Simulation summary

With optB86b-vdW, we obtain for CdSnAt4 [No. 11] (remark: doubtful: it includes the strain energy of another functional's geometry) a mixing energy relative to CdAt2 and SnAt2 in the R-3m structure of 8.241 meV/atom.